PBEsol + Landauer transport run on Cl at the Σ9 symmetric tilt GB in bcc W with boundary plane (114) and tilt axis [1-10], interstitial solute, areal density 1.17 nm⁻² (remark: the same calculation in r2SCAN missed its lab check on pure metals' clean boundaries; may not be converged) finished: specific resistance added to the clean boundary's = 0.14 fΩ m², specific resistance = 1.37 fΩ m², mean electron reflection probability = 56.6 %, Landauer conductance per area = 0.4139 ×10¹⁵ S/m²
PBEsol + Landauer transport run on H at the fcc Cu Σ27 (115) symmetric tilt boundary about [1-10], interstitial solute, areal density 1.0 nm⁻² (remark: the same calculation in r2SCAN missed its lab check on pure metals' clean boundaries; may depend on the cell's size; may not be converged; the boundary changed form in its last relaxation) finished: specific resistance added to the clean boundary's = 0.022 fΩ m², specific resistance = 0.144 fΩ m², mean electron reflection probability = 14.0 %, Landauer conductance per area = 0.9741 ×10¹⁵ S/m²
PBEsol+SOC + Landauer transport run on H at the Σ9 (221)[1-10] symmetric tilt boundary in face-centred cubic Ir, interstitial solute, areal density 2.25 nm⁻² (remark: the same calculation in r2SCAN missed its lab check on pure metals' clean boundaries; may not be converged) finished: specific resistance added to the clean boundary's = 0.022 fΩ m², specific resistance = 0.693 fΩ m², mean electron reflection probability = 56.5 %, Landauer conductance per area = 0.8143 ×10¹⁵ S/m²
PBEsol + Landauer transport run on Mo_Si substitutional defect at the (011) twin boundary of MnP-type NiSi, 1.51 solute atoms/nm² (remark: the same calculation in r2SCAN missed its lab check on pure metals' clean boundaries; the solute hardly binds there; the solute's site lies off the boundary plane; the solute changed the boundary's structure; may not be converged) finished: specific resistance added to the clean boundary's = 0.15 fΩ m², specific resistance = 1.93 fΩ m², mean electron reflection probability = 52.4 %, Landauer conductance per area = 0.2717 ×10¹⁵ S/m²
PBEsol + Landauer transport run on zinc at a Σ3 (110) twist grain boundary in body-centered cubic molybdenum, taking the place of molybdenum atoms, 2.37 solute atoms per square nanometre (remark: the same calculation in r2SCAN missed its lab check on pure metals' clean boundaries; may not be converged) finished: specific resistance added to the clean boundary's = 0.146 fΩ m², specific resistance = 0.887 fΩ m², mean electron reflection probability = 51.5 %, Landauer conductance per area = 0.5808 ×10¹⁵ S/m²